Simulation summary

formula	space group	functional	alloy formation enthalpy from the Cmcm parent compounds CsPbBr3 and CsPbCl3 [meV per atom]
Cs2Pb2BrCl5	Cm	r2SCAN+SOC	0.716